DFT results

crystal & space group & case & functional & V/N [Å³ per atom] \\
\hline
SnIBr & #62 & - & r2SCAN meta-GGA & 37 \\
Hf3Al2Ge2 & Immm & - & DFT (PBEsol) & 18 \\
Ag$_3$FeMn$_2$ & #129 & - & r2SCAN meta-GGA & 15 \\
Ni$_5$Si$_3$ & #15 & - & r2SCAN meta-GGA & 11 \\
In$_4$ZnP$_4$Te & #160 & - & r2SCAN meta-GGA & 27 \\
SnSb$_4$ & #166 & no spin & r²SCAN+rVV10 & 30 \\
InCd$_2$Ag$_3$ & #13 & - & r2SCAN meta-GGA & 19 \\
AlFe$_3$ & #139 & - & r2SCAN meta-GGA & 12 \\
Na2TlW2Mo2O12 & P42/nnm & - & DFT (PBEsol) & 12 \\
VNb$_2$O$_4$ & #58 & - & r²SCAN+U & 12 \\
K3Na2AlGe2S8 & C2 & - & r2SCAN meta-GGA & 27 \\
CuPdO3 & C2/m & - & r²SCAN+U & 11 \\
HgCuAgSiTe$_4$ & #82 & - & r2SCAN meta-GGA & 30 \\
KNa11Al4F24 & P1 & - & r2SCAN meta-GGA & 12 \\
ordered NaBa$_{0.5}$Ca$_{0.5}$Ta$_2$O$_6$ & #71 & - & DFT (PBEsol) & 12 \\
Al$_3$Ca$_2$O$_6$ & #217 & - & r2SCAN meta-GGA & 16 \\